PaVO5 (Pma2)
functional: r²SCAN+U
density: 6.37 g/cm³
energy above competing phases: -26 meV/atom

CuMg2GaSe4 (I-42m)
functional: r2SCAN
lattice thermal conductivity in its best direction at 300 K by the Boltzmann equation in r2SCAN: 6.01 W/(m K)

Ag2Au8In (C2/m)
functional: r2SCAN
volume: 18.7 Å³ per atom

Mg4ZnTe5 (R3m)
functional: Boltzmann equation in r²SCAN+rVV10
share of the lattice thermal conductivity that is tunnelling between modes at 300 K by the Boltzmann equation in r2SCAN: 1.22 %
ratio of the best direction's lattice thermal conductivity to the worst's at 300 K by the Boltzmann equation in r2SCAN: 1.19
lattice thermal conductivity in its worst direction at 300 K by the Boltzmann equation in r2SCAN: 7.69 W/(m K)
mean width of the phonons, as a share of their frequency, at 300 K by the Boltzmann equation in r2SCAN: 0.92 %
mean lattice thermal conductivity at 300 K by the Boltzmann equation in r2SCAN: 8.65 W/(m K)
mean lattice thermal conductivity in r2SCAN with dispersion forces at 300 K in grains of 20 nm: 2.25 W/(m K)

Ti4N (C2/m), (001) surface
functional: r2SCAN
surface energy: 2.10 J/m²

Ti4TaC4 (I4/m)
functional: r²SCAN+rVV10
density: 6.82 g/cm³
energy above competing phases: 56 meV/atom
cohesive energy: 7.46 eV/atom
states at Fermi level: 0.42 per eV per atom

CuInSnSe4 (I-4)
functional: r²SCAN, at 300 K with vibrations
volume at 300 K with vibrations by r2SCAN: 27.36 Å³ per atom

HfNi2ZnAl4 (I4/mmm)
functional: Ziman's formula (on r²SCAN's electron-phonon coupling, with PBEsol's spin-orbit correction)
rise of the phonon-limited resistivity with temperature at 300 K: 0.381 % per K

Al2TeSe (R3m), gap: G0W0, wavelength: 589, thickness: 500
functional: r²SCAN with spin-orbit coupling, by independent particles and with the shift to G0W0's gap
spread of the onset of absorption between polarisations with spin-orbit coupling: 0.82 eV
absorption coefficient at 589 nm with spin-orbit coupling: 0 per μm
limiting solar efficiency of a film 500 nm thick with spin-orbit coupling: 6.1 %
electronic permittivity by independent particles with spin-orbit coupling: 6.43

AgCdInS3 (Cm)
functional: a thermal average over PBEsol's bands (fitted to HSE06's, with spin-orbit coupling)
holes' conductivity mass on HSE06's bands: 0.763 mₑ

Zn3Sb2 (C2/m)
functional: r2SCAN
density: 5.76 g/cm³
energy above competing phases: 4 meV/atom
cohesive energy: 1.96 eV/atom
states at Fermi level: 0.01 per eV per atom
lab value: Zn3Sb2 (phase not stated): density = 6.3 g/cm³

orthorhombic CaHfO3
functional: Boltzmann equation in r²SCAN
share of the lattice thermal conductivity that is tunnelling between modes at 300 K by the Boltzmann equation in r2SCAN: 10.14 %
ratio of the lattice thermal conductivity in r2SCAN at 300 K in the best direction to that in the worst: 1.17
lattice thermal conductivity in r2SCAN at 300 K in the worst direction: 4.47 W/(m K)
mean width of the phonons, as a share of their frequency, in r2SCAN at 300 K: 2.3 %
mean lattice thermal conductivity at 300 K by the Boltzmann equation in r2SCAN: 4.91 W/(m K)